DFT results

formula & space group & case & functional & mean atomic volume [Å^3/atom] \\
\hline
trigonal In$_{4}$Bi & P$\bar{3}$m1, trigonal & +1.6% uniaxial strain along [1-100] & LDA & 26 \\
CoAg3C6As6 & P-31m & - & PET-OMat-S (machine-learned potential) & 24 \\